Calculated properties

When B2F14NiZn2 (space group No. 147) is calculated with hybrid DFT (HSE06), the theoretical E_gap is 3.43 eV. We ran HSE06+D3 on W5Mo3Se8S16 (space group C2) and found that its theoretical E_g^dir is 1.81 eV, its bandgap calculated with spin–orbit coupling (SOC) is 1.74 eV, its volumetric mass density is 5.64 g/cm^3 and its E_compound − E_competing phases is 61 meV/atom. When Al8CaCu6O24Pb (space group No. 200) is calculated with DFT (r2SCAN), the volume per atom is 9.0 Å³/atom. We ran DFT (r2SCAN) on thallium gallium telluride (space group No. 5) and found that its heat of formation is -0.44 eV per atom. We ran r²SCAN+U on AlMo7Si15PO48 (space group P1) and found that its volume per atom is 11.7 Å³/atom. When In2K2Ru8Sn5Ta3 (space group No. 115) is calculated with r²SCAN+rVV10, the volume per atom is 22.6 Å³/atom. When HfO6Ti2 (space group No. 70) (compare: mixture) is calculated with DFT (LDA), the V_0 (LDA) is 11.87 Å³/atom and the LDA-calculated formation enthalpy ΔH_f at 0 K is -3.508 eV per atom. When BHg2Pd6(331) (space group No. 225) is calculated with DFT (r2SCAN), the vacuum work function is 4.46 eV.